First-principles data

| Formula | Case | Method | Remark | Gibbs energy of the first transition state relative to the separated reactants (Si-O forms and H transfer, 25 °C) [kJ/mol] |
|---|---|---|---|---|
| aqueous oxidation of the Si-H bond of Si(SiH3)(PH2)(OH)-H (a cluster model of silicon with phosphorus) by H2O2 | 1 M etchant, +3 explicit H2O, multi-step oxidation | r²SCAN-D4/SMD//B3LYP-D4 | this method missed its lab check; in ωB97M-V/SMD it lies below a neighboring minimum, so is no barrier from that side | 56.8 |